Computed values

Task: estimate the PET-MAD-S 1.6 (machine-learned potential) result for Hf10Zn4AlGa (Cmmm).
Answer: atomic volume 18.8 Å³ per atom

Q: What does r2SCAN give for the (100) surface of BaAg2SiSe2Te2 (C2) (14.7 Å film) (remark: doubtful: the cells may differ in a second way, such as a distortion that only some of them made, so their differences needn't come from the stated change)?
A: The electron affinity χ is 3.87 eV.

Task: estimate the SevenNet-0 (machine-learned potential) result for Na₃SbO₄ (P4₁22).
Answer: Voigt–Reuss–Hill shear modulus 40.83 GPa, modulus of elasticity (Hill average) 101.5 GPa, elastic stiffness coefficient c11 132.1 GPa, elastic stiffness coefficient c12 20.23 GPa, elastic stiffness coefficient c13 43.12 GPa and elastic stiffness coefficient c33 115.4 GPa

Q: What does HSE06 give for the (100) surface of UBiTe (P4/nmm) (8.7 Å film) (remark: doubtful: it includes the strain energy of another functional's geometry)?
A: The surface energy σ is 0.68 J m-2.

Q: What does r2SCAN give for SnAlBa₂As (P2₁/m)?
A: The a is 8.068 Å, the b is 4.640 Å, the length of lattice vector c is 10.21 Å, the D_calc is 4.508 g/cm3, the mean nearest-neighbor separation is 2.779 Å and the interaxial angle β in the conventional cell is 107.4 deg.

Task: estimate the r2SCAN-L result for a neutral Ag vacancy in Mg2AuAg (P4/mmm) (32-atom cell).
Answer: DOS near EF (about ±0.4 eV) 0.292 states/eV per atom

Task: estimate the optPBE-vdW result for Sn₂MnZr₆ (P6̄2m).
Answer: DOS near EF (about ±0.4 eV) 1.083 states/eV per atom

Task: estimate the r2SCAN result for a (100)-oriented slab of Ca₄Sr₈Ba (about 7 Å thick (on the ordered crystal's own axes), with Li for the outermost Ca) (remark: doubtful).
Answer: DOS near EF (about ±0.2 eV) 1.060 states/eV per atom

Q: What does N12 give for AlCrTaC (P6̄m2) (remark: doubtful: it includes the strain energy of another functional's geometry)?
A: The formation energy is -0.35 eV atom⁻¹.

Q: What does r2SCAN give for Al₄Co₃(101̄1) (R3̄m) (6.8 Å film)?
A: The net magnetization is 0.28 Bohr magnetons per atom.

Q: What does PBEsol give for CuAuSr₂(100) (P2₁/m) (11.5 Å film)?
A: The DOS near EF (about ±0.2 eV) is 0.491 states/eV per atom.

Task: estimate the r2SCAN result for a neutral rubidium vacancy (V_Rb) (9-fold site) in Cs₄Rb₂SbBi (P6̄m2) (32-atom cell).
Answer: average outward breathing displacement of the defect's nearest neighbours -0.220 Å and maximum host-atom displacement 0.415 Å

Q: What does SevenNet-0 (machine-learned potential) give for Sc₂AsPO₆ (R3m)?
A: The formation energy is -2.47 eV atom⁻¹.

Q: What does HSEsol give for CoIr₃Si₂ (Pmc2₁)?
A: The net magnetization is 0.17 Bohr magnetons per atom.

Q: What does HSE06 give for MoV₆(100) (C2/m) (8.9 Å film)?
A: The computed energy gap is 0.00 eV.

Q: What does PBEsol give for the (100) surface of MgZn5O6 (C2/m) (6.4 Å film)?
A: The ionization potential (IP) is 5.11 eV.

Task: estimate the DD-r2SCANH result for HgAsP (P3m1).
Answer: computed largest Eg near the Fermi energy 1.004 eV and computed occupied-unoccupied gap 1.004 eV

Task: estimate the r2SCAN result for Mo₂Ti₃WC₆ (C2/m).
Answer: closest atom–atom distance 2.132 Å

Q: What does r2SCAN+SOC give for Zn₂AuPd₈(100) (C2/m) (13.1 Å film)?
A: The work function Φ is 4.74 eV.

Task: estimate the r2SCAN result for a neutral Cu vacancy in ZrAuCu4 (F-43m) (24-atom cell).
Answer: average outward breathing displacement of the defect's nearest neighbours -0.066 Å and maximum host-atom displacement 0.077 Å

Q: What does r2SCAN give for potassium at the barium position (K_Ba) in La₂MgBaO₅ (Immm) (1 in 5)?
A: The computed largest Eg near the Fermi energy is 3.384 eV and the computed occupied-unoccupied gap is 0.000 eV.

Task: estimate the r2SCAN result for the (001) surface of VF3 (Pnma) (7.8 Å film).
Answer: surface energy σ 0.83 J m-2

Q: What does r2SCAN give for a neutral indium vacancy (V_In) (site 3 of 5) in GaIn₅P₃As₃ (Cm) (36-atom cell)?
A: The average outward breathing displacement of the defect's nearest neighbours is -0.212 Å and the maximum host-atom displacement is 0.301 Å.

Task: estimate the LDA result for NbCoGe₂(100) (P4/nmm) (5.5 Å film) (remark: doubtful: it includes the strain energy of another functional's geometry).
Answer: surface energy σ 2.22 J m-2

Task: estimate the HSE06 result for the (110) surface of CuInSn (F-43m) (8.9 Å film) (remark: doubtful).
Answer: DOS near EF (about ±0.2 eV) 0.258 states/eV per atom

Task: estimate the HSE06 result for NiTiGe half-Heusler(110) (11.9 Å film).
Answer: computed energy gap 0.54 eV

Task: estimate the r2SCAN result for Al₂La₆NO (Fm3̄m).
Answer: DOS near EF (about ±0.4 eV) 0.528 states/eV per atom

Q: What does PET-OMAD-S (machine-learned potential) give for PtHfGe (Pnma)?
A: The formation energy is -0.97 eV atom⁻¹.

Q: What does AM05 give for Sr₄SiGeO₈ (Cmmm)?
A: The average electron effective mass is 0.44 mₑ.

Q: What does LDA give for Li substituting for Pt in L12 Pt3Ag (Pm-3m) (16.7% Li)?
A: The DOS near EF (about ±0.4 eV) is 0.700 states/eV per atom.

Q: What does r2SCAN+SOC give for the (11-20) surface of InBi (P-6m2) (15.4 Å film)?
A: The surface energy σ is 0.07 J m-2.

Q: What does r2SCAN+rVV10 give for bismuth at the lanthanum position (Bi_La) in a sheet of LaFI₂ (1 in 9)?
A: The ΔE_sub is 6.10 eV.